Relaxed structures from a DFT study of interstitial Co in MgZnO2 (Pmc21)

They can include metastable forms and reference structures, such as a clean host or a free molecule. Learned potentials proposed many of the starting structures, and made any amorphous part.

A periodic cell (CoMg16O32Zn16, charge +2, atomic moments summing to 2.9 μB), relaxed in r2SCAN:
65
Lattice="-6.5291 5.614 5.1527 -6.5291 5.614 -5.1527 -6.5291 -5.614 5.1527" pbc="T T T"
Mg -6.561 4.671 -2.589
O -4.927 3.734 -2.043
O -8.192 3.76 -2.008
O -9.79 6.537 -1.934
Zn -11.494 3.784 -0.058
Zn -4.885 3.782 -0.061
Mg -3.241 0.958 -0.005
Zn -8.193 3.714 -0.034
Mg -9.85 6.48 0.029
Zn -11.446 9.358 0.001
Mg -10.039 1.079 0.179
Mg -6.344 1.079 0.182
O -8.192 1.733 0.479
O -13.102 4.754 0.534
O -11.619 1.956 0.645
O -4.762 1.955 0.641
O -9.832 4.607 0.6
O -6.551 4.604 0.598
O -11.46 7.464 0.587
O -13.074 10.315 0.594
Mg -9.817 -0.971 2.544
Mg -6.563 -0.972 2.543
Zn -8.192 1.855 2.54
Mg -13.013 4.633 2.469
Zn -14.717 7.572 2.467
Mg -3.291 -0.938 2.565
Zn -14.716 1.869 2.587
Zn -11.534 1.886 2.63
Zn -4.853 1.893 2.624
Mg -9.821 4.62 2.573
Mg -6.563 4.622 2.572
Zn -11.451 7.464 2.567
O -8.19 -1.895 3.104
O -4.924 -1.874 3.113
O -9.848 0.923 3.069
O -6.535 0.923 3.066
O -8.191 3.713 3.137
O -13.122 0.915 3.222
O -11.457 3.754 3.185
O -4.926 3.758 3.184
O -14.72 3.865 3.213
O -9.848 6.496 3.181
O -16.283 6.488 3.28
O -13.154 6.489 3.281
Co -14.717 5.602 4.28
Mg -6.609 -4.659 5.149
Zn -8.188 -1.847 5.107
Mg -9.821 0.991 5.058
Mg -6.561 0.992 5.055
Zn -8.188 3.774 5.124
Mg -13.061 0.864 5.185
Zn -11.449 3.742 5.154
Zn -14.717 3.463 5.328
O -9.806 -0.862 5.685
O -11.45 1.85 5.743
O -8.191 1.875 5.682
O -16.264 4.736 5.679
O -13.167 4.733 5.677
O -9.829 4.705 5.748
O -8.189 -3.703 5.765
O -14.72 1.676 5.81
Mg -9.898 -0.981 7.621
Zn -11.446 1.856 7.723
Zn -14.713 1.799 7.803
O -13.052 0.884 8.334

A periodic cell (CoMg16O32Zn16, charge +1, atomic moments summing to 2 μB), relaxed in r2SCAN with forces of up to 0.13 eV/Å left:
65
Lattice="-6.5291 5.614 5.1527 -6.5291 5.614 -5.1527 -6.5291 -5.614 5.1527" pbc="T T T"
Mg -6.519 4.642 -2.57
O -4.888 3.749 -1.986
O -8.185 3.774 -1.987
O -9.787 6.515 -1.97
Zn -10.785 4.027 -0.503
Mg -3.309 0.988 -0.069
Mg -9.81 0.915 0.013
Mg -6.543 1.004 0.037
Zn -8.03 3.726 -0.006
Zn -4.891 3.735 -0.006
Mg -9.737 6.675 -0.001
Zn -11.442 9.337 0.007
O -11.514 1.661 0.641
O -8.205 1.869 0.596
O -4.902 1.869 0.613
O -6.478 4.705 0.598
O -9.579 4.818 0.632
O -11.431 7.444 0.575
O -13.094 10.222 0.618
Co -12.457 3.188 0.725
O -13.27 4.771 0.769
Mg -3.132 -0.865 2.348
Mg -6.528 -0.951 2.523
Mg -6.517 4.629 2.547
Mg -9.797 -0.964 2.567
Zn -14.685 1.882 2.584
Zn -8.158 1.851 2.582
Zn -4.894 1.86 2.599
Mg -16.342 4.659 2.597
Mg -9.789 4.669 2.596
Zn -14.722 7.501 2.584
Zn -11.443 7.491 2.557
Zn -11.419 1.835 2.733
Mg -13.107 4.737 2.79
O -4.786 -1.814 2.888
O -8.148 -1.856 3.15
O -8.15 3.733 3.12
O -9.802 6.56 3.135
O -13.082 0.897 3.196
O -9.779 0.897 3.197
O -6.528 0.887 3.195
O -14.727 3.745 3.2
O -4.904 3.737 3.181
O -11.433 3.765 3.174
O -16.347 6.542 3.2
O -13.078 6.617 3.232
Mg -6.639 -4.819 5.088
Zn -8.324 -1.895 5.1
Zn -8.16 3.68 5.084
Mg -9.796 0.942 5.167
Mg -13.062 0.954 5.161
Mg -6.557 0.965 5.167
Zn -14.707 3.766 5.176
Zn -11.422 3.752 5.175
O -9.757 4.725 5.587
O -8.198 -3.783 5.734
O -11.426 1.864 5.708
O -13.064 4.729 5.705
O -9.835 -0.912 5.783
O -14.645 1.909 5.751
O -8.185 1.853 5.757
O -16.346 4.676 5.764
Zn -11.444 1.829 7.687
Zn -14.685 1.867 7.719
O -13.064 0.89 8.296

A periodic cell (CoMg16O32Zn16, charge +1, atomic moments summing to 2 μB), relaxed in r2SCAN with forces of up to 0.19 eV/Å left:
65
Lattice="-6.5291 5.614 5.1527 -6.5291 5.614 -5.1527 -6.5291 -5.614 5.1527" pbc="T T T"
Mg -6.523 4.577 -2.632
Mg -9.655 4.746 -2.324
O -4.893 3.738 -1.974
O -8.099 3.696 -1.937
O -9.782 6.631 -1.907
Mg -9.763 0.915 -0.056
Mg -6.577 1.021 -0.006
Mg -3.209 1.022 -0.006
Zn -11.424 3.75 -0.008
Zn -8.128 3.721 0.031
Zn -4.895 3.739 0.007
Mg -13.048 6.659 0.037
Mg -9.805 6.658 0.038
Zn -11.423 9.363 -0.019
O -11.424 1.836 0.428
O -13.06 4.732 0.474
O -9.787 4.731 0.477
O -4.892 1.831 0.575
O -8.208 1.873 0.602
O -6.524 4.653 0.641
O -13.067 10.286 0.56
O -11.426 7.512 0.653
O -6.697 -0.745 0.836
O -3.09 -0.742 0.841
Zn -11.418 1.582 2.333
Mg -9.793 -1.036 2.522
Mg -13.091 4.692 2.464
Mg -9.762 4.684 2.469
Zn -14.668 1.88 2.583
Zn -8.18 1.878 2.579
Zn -4.894 1.875 2.57
Mg -16.321 4.635 2.6
Mg -6.529 4.635 2.603
Zn -14.696 7.473 2.562
Zn -11.424 7.47 2.629
Mg -6.662 -0.866 2.823
O -11.43 3.732 2.822
O -4.895 -1.798 3.019
O -13.067 0.832 3.132
O -9.777 0.831 3.132
O -16.32 6.525 3.139
O -8.215 -1.918 3.212
O -6.537 1.019 3.245
O -4.896 3.748 3.161
O -14.65 3.769 3.159
O -8.198 3.765 3.162
O -13.067 6.508 3.18
O -9.783 6.505 3.179
Co -11.443 2.859 4.347
Mg -6.558 -4.697 5.099
Mg -13.131 0.853 5.125
Mg -9.731 0.862 5.124
Zn -14.623 3.749 5.147
Zn -8.227 3.752 5.147
Zn -8.19 -1.888 5.179
O -11.433 1.746 5.73
O -14.665 1.873 5.742
O -8.19 1.875 5.739
O -16.309 4.672 5.714
O -8.111 -3.735 5.758
O -9.795 -0.959 5.79
Zn -11.421 4.363 6.032
Zn -14.683 1.857 7.717
Zn -11.425 1.847 7.777
O -13.057 0.911 8.295

A periodic cell (CoMg16O32Zn16, atomic moments summing to 1.1 μB), relaxed in r2SCAN with forces of up to 0.22 eV/Å left:
65
Lattice="-6.5291 5.614 5.1527 -6.5291 5.614 -5.1527 -6.5291 -5.614 5.1527" pbc="T T T"
Mg -6.472 4.652 -2.71
O -8.129 3.695 -2.481
O -4.883 3.764 -2.035
O -9.769 6.486 -1.998
Co -8.138 2.845 -0.88
Mg -9.807 0.905 -0.078
Mg -6.453 0.909 -0.077
Mg -13.033 1.045 0.014
Mg -3.222 1.046 0.015
Zn -11.265 3.746 -0.046
Zn -4.987 3.749 -0.044
Mg -9.805 6.633 -0.028
Zn -11.355 9.349 0.003
O -13.015 10.349 0.44
O -13.001 4.64 0.512
O -8.132 1.715 0.585
O -11.373 1.872 0.569
O -4.883 1.873 0.567
O -11.435 7.497 0.572
Zn -8.126 4.284 0.831
O -9.931 4.899 0.847
O -6.322 4.902 0.849
Zn -14.655 7.214 2.305
Mg -3.255 -0.958 2.442
Zn -11.376 1.837 2.541
Zn -4.879 1.845 2.539
Mg -13.017 4.551 2.471
Mg -9.758 -0.968 2.558
Mg -6.5 -0.963 2.558
Zn -14.654 1.83 2.606
Zn -8.134 1.84 2.574
Zn -11.416 7.486 2.555
Mg -9.877 4.746 2.813
Mg -6.373 4.751 2.815
O -8.124 3.805 3.02
O -8.127 -1.859 3.116
O -4.846 -1.842 3.117
O -9.762 0.901 3.138
O -6.495 0.909 3.134
O -14.656 3.722 3.136
O -16.315 6.416 3.073
O -12.999 6.41 3.075
O -13.014 0.869 3.156
O -11.44 3.682 3.185
O -4.812 3.687 3.187
O -9.762 6.639 3.226
Zn -8.13 -1.878 5.09
Mg -9.797 0.897 5.088
Mg -6.457 0.897 5.085
Mg -12.976 1.022 5.125
Zn -8.128 3.727 5.145
Zn -14.658 3.765 5.121
Zn -11.427 3.741 5.154
O -8.127 1.803 5.538
O -9.767 4.738 5.592
O -9.784 -0.974 5.668
O -14.656 1.857 5.688
O -11.346 1.888 5.723
O -16.284 4.683 5.746
O -13.031 4.686 5.745
O -8.127 -3.724 5.783
Mg -9.765 -1.058 7.627
Zn -14.658 1.88 7.684
Zn -11.366 1.885 7.704
O -13.019 1.032 8.376

A periodic cell (CoMg16O32Zn16, charge +1, atomic moments summing to 2 μB), relaxed in r2SCAN with forces of up to 0.17 eV/Å left:
65
Lattice="-6.5291 5.614 5.1527 -6.5291 5.614 -5.1527 -6.5291 -5.614 5.1527" pbc="T T T"
Mg -6.414 4.739 -2.772
O -8.063 3.781 -2.237
O -4.933 3.765 -1.96
O -9.806 6.494 -1.931
Zn -7.532 3.995 -0.471
Mg -9.912 0.785 -0.045
Mg -6.557 0.903 0.037
Zn -11.604 3.707 -0.03
Zn -4.776 3.715 0.021
Mg -13.073 6.546 0.038
Mg -9.834 6.572 0.04
Zn -11.437 9.29 -0.034
Mg -3.291 0.997 0.061
O -13.036 10.329 0.469
O -11.473 1.818 0.601
O -4.953 1.859 0.622
O -11.463 7.459 0.629
O -8.258 1.662 0.661
O -13.115 4.69 0.652
O -6.328 4.802 0.658
Co -9.22 3.178 0.754
O -10.025 4.766 0.796
Mg -3.273 -0.961 2.549
Mg -9.796 -0.981 2.606
Mg -6.543 -0.972 2.588
Zn -4.91 1.841 2.612
Zn -14.703 1.855 2.626
Zn -11.434 1.871 2.602
Mg -13.087 4.647 2.619
Mg -6.532 4.658 2.621
Zn -14.715 7.425 2.554
Zn -11.467 7.494 2.608
Zn -8.171 1.824 2.759
Mg -9.849 4.73 2.814
O -8.162 -1.871 3.187
O -4.895 -1.864 3.174
O -13.065 0.895 3.203
O -9.832 0.887 3.219
O -6.529 0.887 3.221
O -14.709 3.731 3.205
O -11.47 3.735 3.221
O -4.896 3.723 3.152
O -8.178 3.753 3.201
O -16.34 6.494 3.164
O -13.091 6.532 3.223
O -9.819 6.612 3.255
Mg -6.587 -4.639 5.11
Zn -8.168 -1.891 5.164
Mg -9.811 0.942 5.184
Mg -13.014 1.045 5.173
Zn -14.718 3.71 5.182
Zn -8.17 3.743 5.201
Zn -11.448 3.758 5.195
O -8.175 1.854 5.729
O -9.81 4.721 5.73
O -8.179 -3.754 5.791
O -9.753 -0.921 5.774
O -14.706 1.819 5.752
O -11.395 1.9 5.77
O -16.366 4.601 5.795
O -13.091 4.664 5.785
Mg -9.794 -0.996 7.724
Zn -14.707 1.874 7.732
Zn -11.43 1.863 7.735
O -13.072 0.936 8.314

A periodic cell (CoMg16O32Zn16, charge +1, atomic moments summing to 2 μB), relaxed in r2SCAN with forces of up to 0.13 eV/Å left:
65
Lattice="-6.5291 5.614 5.1527 -6.5291 5.614 -5.1527 -6.5291 -5.614 5.1527" pbc="T T T"
Mg -6.517 4.681 -2.639
O -8.163 3.767 -2.071
O -4.916 3.78 -2.009
O -9.794 6.524 -1.981
Mg -9.795 0.777 -0.162
Zn -11.57 3.836 -0.153
Zn -8.016 3.835 -0.155
Mg -6.527 0.963 -0.02
Mg -3.265 1.034 0.033
Zn -4.887 3.751 -0.037
Mg -9.796 6.618 -0.006
Zn -11.446 9.345 -0.022
O -11.38 1.805 0.562
O -8.208 1.801 0.563
O -4.924 1.888 0.596
O -13.088 4.717 0.6
O -6.502 4.718 0.6
O -11.44 7.48 0.58
O -13.058 10.327 0.562
O -9.801 4.8 0.711
Co -9.789 2.906 1.102
Mg -6.543 -0.934 2.516
Mg -3.266 -0.932 2.497
Zn -14.688 7.475 2.526
Mg -9.794 -0.96 2.561
Zn -14.694 1.878 2.578
Zn -4.895 1.877 2.577
Mg -13.066 4.674 2.572
Mg -6.524 4.674 2.573
Zn -11.446 7.518 2.562
Zn -11.461 1.848 2.68
Zn -8.127 1.848 2.682
Mg -9.796 4.81 2.763
O -8.144 -1.834 3.143
O -4.896 -1.847 3.083
O -14.691 3.757 3.15
O -11.427 3.773 3.148
O -8.163 3.775 3.147
O -4.899 3.756 3.148
O -16.323 6.497 3.062
O -13.08 0.91 3.181
O -9.794 0.907 3.187
O -6.508 0.91 3.182
O -13.069 6.553 3.165
O -9.794 6.669 3.231
Mg -6.532 -4.649 5.133
Zn -8.173 -1.863 5.116
Mg -13.057 0.972 5.149
Mg -6.532 0.971 5.15
Zn -14.673 3.731 5.133
Zn -11.434 3.76 5.144
Zn -8.155 3.76 5.143
Mg -9.794 0.946 5.164
O -8.136 -3.726 5.75
O -9.795 -0.931 5.714
O -14.68 1.864 5.733
O -11.424 1.88 5.699
O -8.165 1.88 5.698
O -16.325 4.626 5.744
O -13.06 4.711 5.716
O -9.794 4.739 5.677
Mg -9.795 -1.005 7.662
Zn -14.671 1.903 7.715
Zn -11.43 1.862 7.679
O -13.048 0.939 8.318

A periodic cell (CoMg16O32Zn16, atomic moments summing to 1.1 μB), relaxed in r2SCAN with forces of up to 0.22 eV/Å left:
65
Lattice="-6.5291 5.614 5.1527 -6.5291 5.614 -5.1527 -6.5291 -5.614 5.1527" pbc="T T T"
Mg -6.416 4.739 -2.712
Mg -9.78 4.651 -2.58
O -8.044 3.791 -2.217
O -4.889 3.754 -2.016
O -9.8 6.519 -1.96
Zn -7.716 3.871 -0.326
Mg -9.855 0.8 -0.104
Zn -11.611 3.765 -0.112
Zn -11.448 9.338 -0.058
Mg -6.557 0.924 -0.005
Zn -4.803 3.712 -0.045
Mg -9.84 6.592 0.017
Mg -3.283 0.99 0.06
O -11.424 1.827 0.545
O -13.025 10.351 0.516
O -8.244 1.717 0.562
O -4.945 1.861 0.598
O -13.146 4.707 0.593
O -6.341 4.778 0.594
O -11.477 7.499 0.572
Co -9.473 3.211 0.761
O -10.164 4.89 0.858
Mg -6.571 -0.92 2.544
Mg -9.781 -0.961 2.558
Zn -14.682 1.858 2.593
Zn -11.368 1.914 2.557
Zn -8.225 1.929 2.605
Zn -4.92 1.851 2.59
Mg -13.064 4.657 2.567
Mg -6.529 4.674 2.566
Zn -14.694 7.46 2.557
Zn -11.441 7.479 2.555
Mg -9.841 4.731 2.802
O -8.159 -1.871 3.139
O -4.93 -1.836 3.089
O -4.895 3.743 3.122
O -16.33 6.489 3.105
O -13.026 0.943 3.156
O -9.809 0.884 3.208
O -6.575 0.941 3.165
O -14.697 3.743 3.158
O -11.478 3.751 3.244
O -8.145 3.813 3.242
O -13.066 6.531 3.18
O -9.804 6.625 3.26
Mg -6.559 -4.638 5.109
Zn -8.19 -1.893 5.114
Mg -13.014 1.016 5.122
Mg -6.564 0.962 5.137
Zn -14.698 3.71 5.137
Mg -9.8 0.948 5.165
Zn -11.444 3.76 5.21
Zn -8.154 3.755 5.215
O -9.769 -0.928 5.731
O -14.693 1.825 5.72
O -11.404 1.886 5.747
O -8.179 1.864 5.732
O -16.342 4.616 5.745
O -13.098 4.687 5.749
O -8.165 -3.748 5.759
O -9.806 4.725 5.751
Mg -9.79 -0.997 7.676
Zn -14.701 1.864 7.709
Zn -11.426 1.868 7.716
O -13.061 0.939 8.305

A periodic cell (CoMg16O32Zn16, charge +2, atomic moments summing to 3 μB), relaxed in r2SCAN with forces of up to 0.23 eV/Å left:
65
Lattice="-6.5291 5.614 5.1527 -6.5291 5.614 -5.1527 -6.5291 -5.614 5.1527" pbc="T T T"
Mg -9.795 4.689 -2.571
Mg -6.534 4.69 -2.57
O -8.165 3.776 -1.988
O -4.894 3.757 -2.031
O -9.77 6.545 -1.918
Mg -3.22 0.972 0.013
Zn -11.477 3.8 -0.048
Zn -8.166 3.755 -0.008
Zn -4.852 3.802 -0.047
Mg -9.827 6.5 0.043
Zn -11.416 9.38 0.011
Mg -9.998 1.127 0.209
Mg -6.332 1.127 0.208
O -8.165 1.794 0.52
O -13.084 4.769 0.545
O -9.817 4.631 0.617
O -6.514 4.632 0.616
O -11.434 7.489 0.605
O -13.043 10.332 0.612
O -11.594 1.976 0.661
O -4.736 1.977 0.661
Mg -9.786 -0.943 2.547
Mg -6.543 -0.946 2.549
Mg -13.015 4.642 2.482
Zn -14.694 7.586 2.499
Zn -14.697 1.876 2.59
Zn -11.503 1.914 2.645
Zn -8.164 1.882 2.568
Zn -4.827 1.912 2.646
Mg -9.797 4.639 2.59
Mg -6.532 4.64 2.59
Zn -11.431 7.485 2.583
O -8.166 -1.878 3.106
O -4.905 -1.86 3.12
O -9.821 0.947 3.09
O -6.508 0.944 3.091
O -13.09 0.934 3.232
O -8.164 3.741 3.166
O -14.694 3.836 3.219
O -11.441 3.785 3.197
O -4.888 3.784 3.196
O -9.831 6.515 3.198
O -16.255 6.495 3.309
O -13.129 6.496 3.308
Co -14.691 5.655 4.312
Zn -8.167 -1.838 5.112
Mg -9.792 1.013 5.078
Mg -6.536 1.011 5.079
Mg -6.581 -4.643 5.164
Mg -13.032 0.887 5.194
Zn -11.445 3.767 5.164
Zn -8.166 3.793 5.154
Zn -14.695 3.462 5.293
O -9.776 -0.842 5.699
O -8.164 1.894 5.716
O -16.216 4.766 5.674
O -13.173 4.767 5.677
O -8.165 -3.693 5.767
O -14.693 1.69 5.823
O -11.424 1.876 5.757
O -9.817 4.718 5.764
Mg -9.843 -0.971 7.636
Zn -11.425 1.869 7.734
Zn -14.695 1.814 7.813
O -13.028 0.903 8.349

A periodic cell (CoMg40O80Zn40, charge +3), relaxed in r2SCAN with forces of up to 0.11 eV/Å left:
161
Lattice="13.0582 0 0 6.5291 5.614 -10.3053 6.5291 11.228 5.1527" pbc="T T T"
Mg 6.53 4.637 -7.754
Mg 16.324 4.639 -7.752
Mg 13.042 10.248 -7.75
Mg 9.787 4.604 -7.7
Mg 13.064 4.606 -7.698
Zn 8.163 7.455 -7.728
Zn 14.687 7.456 -7.727
Zn 17.955 7.465 -7.749
Mg 9.811 10.248 -7.75
Mg 16.323 10.254 -7.717
Mg 19.587 10.254 -7.717
Zn 11.428 7.366 -7.602
O 6.529 6.514 -7.152
O 16.322 6.516 -7.152
O 11.427 9.312 -7.204
O 14.668 9.351 -7.174
O 21.242 9.35 -7.176
O 13.091 12.136 -7.229
O 22.823 12.138 -7.232
O 9.761 6.482 -7.09
O 13.093 6.483 -7.085
O 17.955 9.34 -7.15
O 16.354 12.111 -7.09
O 19.56 12.111 -7.088
Zn 8.169 3.712 -5.169
Zn 14.681 3.713 -5.169
Zn 4.898 3.78 -5.205
Mg 6.527 6.549 -5.198
Mg 16.329 6.549 -5.198
Zn 8.162 9.332 -5.177
Zn 11.429 9.315 -5.177
Zn 14.693 9.328 -5.173
Zn 17.955 9.349 -5.17
Mg 13.07 12.151 -5.207
Mg 22.843 12.153 -5.208
Zn 24.483 14.961 -5.171
Zn 11.425 3.709 -5.126
Mg 9.78 6.52 -5.128
Mg 13.078 6.521 -5.122
Mg 16.335 12.149 -5.122
Mg 19.578 12.15 -5.12
Zn 14.678 14.939 -5.13
Zn 17.955 14.922 -5.126
Zn 21.232 14.945 -5.126
O 6.533 4.698 -4.552
O 16.32 4.697 -4.554
O 11.428 7.437 -4.569
O 17.957 7.443 -4.571
O 9.801 10.279 -4.59
O 13.055 10.277 -4.588
O 14.682 13.046 -4.583
O 21.231 13.049 -4.583
O 11.427 13.054 -4.641
O 13.049 15.913 -4.571
O 22.862 15.916 -4.569
O 9.786 4.66 -4.528
O 13.064 4.66 -4.528
O 8.136 7.442 -4.523
O 14.723 7.441 -4.516
O 16.316 10.261 -4.548
O 19.596 10.261 -4.549
O 17.956 13.05 -4.528
O 16.311 15.849 -4.515
O 19.597 15.85 -4.513
Zn 4.896 1.804 -2.571
Zn 8.173 1.839 -2.573
Zn 14.678 1.837 -2.575
Zn 11.427 1.852 -2.559
Mg 6.585 4.621 -2.623
Mg 9.804 4.619 -2.569
Mg 13.046 4.619 -2.57
Mg 16.262 4.623 -2.624
Zn 8.278 7.539 -2.593
Zn 11.428 7.47 -2.583
Zn 14.596 7.523 -2.577
Zn 17.96 7.558 -2.647
Mg 9.81 10.28 -2.603
Mg 13.045 10.274 -2.602
Mg 16.314 10.268 -2.579
Mg 19.595 10.27 -2.58
Zn 11.429 13.085 -2.64
Zn 14.684 13.065 -2.586
Zn 21.227 13.069 -2.585
Zn 17.954 13.075 -2.545
O 8.162 3.735 -1.981
O 11.425 3.737 -1.959
O 14.687 3.733 -1.983
O 9.781 6.5 -1.96
O 13.072 6.499 -1.96
O 11.425 9.341 -1.999
O 14.687 9.349 -1.976
O 8.167 9.354 -1.977
O 17.956 9.363 -1.984
O 9.814 12.137 -1.987
O 13.04 12.133 -1.987
O 16.312 12.119 -1.959
O 19.598 12.122 -1.96
O 14.67 14.943 -1.991
O 21.241 14.946 -1.991
O 11.427 14.96 -2.019
O 17.954 14.953 -1.955
O 4.893 3.959 -1.797
O 6.318 6.404 -1.743
O 16.524 6.41 -1.745
Co 4.894 5.592 -0.692
Mg 3.227 0.846 0.033
Mg 6.567 0.847 0.033
Mg 9.794 0.953 0.007
Mg 13.059 0.95 0.005
Zn 8.181 3.718 -0.028
Zn 11.429 3.745 0.021
Zn 14.67 3.719 -0.03
Mg 9.854 6.568 0.014
Mg 12.997 6.569 0.015
Zn 8.234 9.45 0.016
Zn 11.428 9.375 0.001
Zn 14.62 9.448 0.015
Zn 17.957 9.364 -0.019
Mg 9.819 12.226 -0.018
Mg 13.034 12.225 -0.018
Mg 16.318 12.161 0.014
Mg 19.592 12.163 0.013
Zn 4.892 3.377 0.172
Mg 6.773 6.722 0.214
Mg 16.078 6.723 0.222
O 3.438 4.775 0.491
O 6.348 4.774 0.49
O 17.955 7.259 0.465
O 1.658 1.871 0.587
O 8.136 1.871 0.589
O 11.428 1.867 0.576
O 9.759 4.699 0.609
O 13.095 4.701 0.609
O 11.425 7.503 0.611
O 16.33 10.255 0.604
O 19.582 10.256 0.603
O 9.838 10.377 0.626
O 13.018 10.377 0.626
O 14.682 13.068 0.602
O 17.955 13.051 0.607
O 21.229 13.069 0.6
O 11.427 13.164 0.644
O 4.897 1.62 0.692
O 8.347 7.59 0.664
O 14.504 7.591 0.666
Zn 4.901 7.453 2.611
Zn 11.429 7.489 2.603
Mg 6.533 10.259 2.586
Mg 9.81 10.287 2.594
Mg 13.043 10.288 2.595
Mg 16.319 10.259 2.588
Zn 8.264 7.521 2.666
Zn 14.592 7.524 2.669
O 17.956 9.322 3.115
O 8.175 9.395 3.184
O 11.426 9.368 3.189
O 14.677 9.396 3.188
O 16.322 12.129 3.188
O 19.589 12.127 3.188
O 9.809 12.175 3.222
O 13.042 12.176 3.222

A periodic cell (CoMg40O80Zn40, charge +1, atomic moments summing to 2 μB), relaxed in r2SCAN:
161
Lattice="13.0582 0 0 6.5291 5.614 -10.3053 6.5291 11.228 5.1527" pbc="T T T"
Mg 6.538 4.647 -7.734
Mg 9.795 4.643 -7.718
Mg 13.043 4.646 -7.71
Mg 16.322 4.651 -7.741
Zn 8.166 7.464 -7.739
Zn 11.419 7.465 -7.72
Zn 14.671 7.478 -7.702
Zn 17.969 7.488 -7.718
Mg 9.799 10.241 -7.736
Mg 13.06 10.245 -7.714
Mg 16.323 10.265 -7.732
Mg 19.601 10.264 -7.736
O 16.325 6.527 -7.158
O 21.226 9.347 -7.156
O 17.962 9.375 -7.159
O 19.594 12.149 -7.157
O 6.535 6.517 -7.138
O 9.79 6.515 -7.116
O 13.048 6.516 -7.113
O 11.426 9.35 -7.135
O 14.698 9.364 -7.133
O 13.089 12.129 -7.113
O 16.333 12.14 -7.133
O 22.855 12.117 -7.109
Zn 4.905 3.75 -5.175
Zn 14.682 3.746 -5.168
Mg 6.537 6.57 -5.177
Mg 13.052 6.56 -5.15
Mg 16.321 6.564 -5.187
Zn 8.181 9.338 -5.178
Zn 11.422 9.343 -5.152
Zn 14.694 9.355 -5.151
Zn 17.961 9.369 -5.18
Mg 16.331 12.182 -5.161
Mg 19.588 12.195 -5.181
Zn 11.418 3.737 -5.129
Zn 8.156 3.767 -5.148
Mg 9.795 6.562 -5.146
Mg 9.792 12.159 -5.127
Mg 13.081 12.173 -5.136
Zn 14.696 14.96 -5.133
Zn 17.949 14.963 -5.133
Zn 21.192 14.956 -5.088
Zn 24.492 14.964 -5.119
O 6.519 4.711 -4.552
O 16.323 4.691 -4.601
O 8.16 7.469 -4.56
O 11.427 7.467 -4.555
O 14.692 7.469 -4.586
O 17.956 7.478 -4.617
O 13.055 10.302 -4.564
O 16.329 10.311 -4.562
O 19.609 10.318 -4.62
O 11.433 13.073 -4.576
O 17.96 13.074 -4.555
O 21.222 13.067 -4.554
O 13.06 15.91 -4.552
O 22.849 15.934 -4.579
O 9.793 4.695 -4.536
O 13.056 4.69 -4.547
O 9.795 10.292 -4.539
O 14.705 13.076 -4.547
O 16.321 15.911 -4.537
O 19.571 15.918 -4.525
Zn 17.96 7.435 -2.652
Mg 19.642 10.303 -2.678
Zn 4.899 1.86 -2.568
Zn 8.139 1.906 -2.557
Zn 14.692 1.859 -2.571
Mg 16.325 4.601 -2.647
Mg 6.521 4.664 -2.584
Mg 9.791 4.664 -2.565
Mg 13.067 4.666 -2.574
Zn 8.162 7.472 -2.579
Zn 11.429 7.475 -2.572
Zn 14.689 7.466 -2.612
Mg 9.799 10.261 -2.575
Mg 13.036 10.278 -2.611
Mg 16.329 10.273 -2.603
Zn 11.434 13.086 -2.572
Zn 14.706 13.085 -2.557
Zn 17.952 13.08 -2.563
Zn 21.225 13.086 -2.562
Zn 11.435 1.896 -2.547
O 16.328 6.486 -2.066
O 18.006 9.357 -2.117
O 4.898 3.749 -1.993
O 14.694 3.746 -2
O 8.149 3.784 -1.976
O 11.435 3.78 -1.982
O 6.517 6.539 -1.956
O 9.793 6.539 -1.963
O 13.074 6.54 -1.959
O 8.155 9.363 -1.991
O 11.429 9.361 -1.985
O 14.683 9.366 -2.039
O 9.801 12.132 -1.972
O 13.064 12.132 -1.968
O 19.589 12.126 -1.965
O 11.429 14.97 -2.013
O 14.691 14.966 -1.983
O 17.949 14.955 -1.967
O 21.218 14.97 -2.005
O 9.785 1.035 -1.879
O 16.33 12.113 -1.928
Zn 18.322 9.338 -0.254
Mg 16.317 6.37 -0.137
Zn 14.496 9.443 -0.118
Mg 3.267 0.937 0.007
Mg 6.535 0.943 0.018
Mg 13.053 0.941 0.005
Zn 4.917 3.694 -0.004
Zn 8.169 3.743 0.007
Zn 14.672 3.693 -0.013
Zn 11.44 3.754 0.004
Mg 6.551 6.507 0.01
Mg 9.805 6.561 0.006
Mg 13.088 6.574 0.011
Zn 8.235 9.338 -0.01
Zn 11.383 9.349 -0.001
Mg 9.795 12.192 0.005
Mg 13.042 12.211 0.009
Mg 16.292 12.211 0.043
Mg 19.595 12.21 0.004
Mg 9.794 1.01 0.083
O 1.63 1.829 0.582
O 4.898 1.83 0.598
O 8.141 1.875 0.621
O 11.451 1.881 0.606
O 3.262 4.606 0.602
O 6.524 4.667 0.622
O 9.8 4.695 0.603
O 13.083 4.706 0.597
O 17.918 7.341 0.599
O 8.154 7.467 0.588
O 11.446 7.47 0.584
O 14.793 7.483 0.557
O 9.793 10.322 0.622
O 12.972 10.335 0.627
O 19.663 10.324 0.619
O 11.416 13.107 0.593
O 14.664 13.124 0.607
O 17.95 13.074 0.612
O 21.223 13.098 0.59
O 16.056 10.427 0.813
Co 16.536 8.638 0.981
Zn 8.184 7.486 2.585
Zn 11.423 7.49 2.574
Zn 14.696 7.48 2.633
Mg 6.526 10.275 2.598
Mg 9.786 10.271 2.595
Mg 13.039 10.276 2.601
Zn 4.935 7.444 2.717
Mg 16.261 10.398 2.827
O 8.152 9.359 3.176
O 11.413 9.36 3.181
O 14.652 9.355 3.227
O 17.934 9.378 3.17
O 9.794 12.141 3.186
O 13.059 12.145 3.196
O 19.584 12.142 3.183
